First-principles data

## the gas-phase protolysis HfCl4 + CH3SH → Hf(CH3S)Cl3 + HCl
transition-state theory with Eckart tunneling on PBE0-D3(BJ)//ωB97X-D3(BJ) results
remark: the same calculation in ωB97M-V missed its lab check on rates
base-10 logarithm of the limiting high-pressure rate constant k∞ in cm³ molecule⁻¹ s⁻¹ at 100 °C: -20.6
base-10 logarithm of the limiting high-pressure rate constant k∞ in cm³ molecule⁻¹ s⁻¹ at 200 °C: -19.2
base-10 logarithm of the limiting high-pressure rate constant k∞ in cm³ molecule⁻¹ s⁻¹ at 300 °C: -18.2
base-10 logarithm of the limiting high-pressure rate constant k∞ in cm³ molecule⁻¹ s⁻¹ at 400 °C: -17.5

## intermediate of the gas-phase silylation Pt(CH3)2(cod) + SiHCl3 → Pt(SiCl3)(CH3)(cod) + CH4, singlet, whose only reacting bonds are the old Pt-C and the new Pt-Si; cod: 1,5-cyclooctadiene
ωB97M-V//ωB97X-D3(BJ) results
remark: not checked against measurements
enthalpy minus the summed enthalpies of the isolated reactants, all at 298 K: -25.7 kJ mol⁻¹

## H interstitial near the interface of SiO2 on both c-plane faces of 4H-SiC (model no. 3), 2.4 Å into the amorphous SiO2 from interface 2, the C face, (000-1), of 4H-SiC against SiO2, bonded to 1 O at charge +1, bonded to 1 O at charge -1, Fermi level at the VBM of 4H-SiC, against H2 molecules
r²SCAN results
remark: one site in one model; includes a wider rearrangement of the stack; its rebonding leaves an atom further out short of a bond; involves a charge that breaks a bond of the interface's own; the H stays a proton, with its electrons on the stack's own atoms; not checked against measurements
formation energy for a defect charge of 0: -0.10 eV
formation energy for a defect charge of -1: 1.48 eV

## amorphous-phase Zr2Al2O7, reaction Zr-O + NH3 → Zr-NH2 + H-O of one molecule with one Zr-O bond, at one 2.02 Å bond picked as typical, with the attacked Zr bonded to 7 O, and the leaving O to 1 Al and 2 Zr at angles of 106° and 121° to the bond
transition-state theory on r²SCAN+rVV10 results
remark: not checked against measurements; a learned potential made the glass; other bonds change too; may be several orders of magnitude too high; the search is unsure in glasses with a metal; the attacked bond doesn't fully break; includes a lasting rearrangement of the glass; no tunnelling or back reaction
log10 of the reaction rate per bond in s⁻¹ at 25 °C, in equilibrium with the gas at 1 bar: -50.6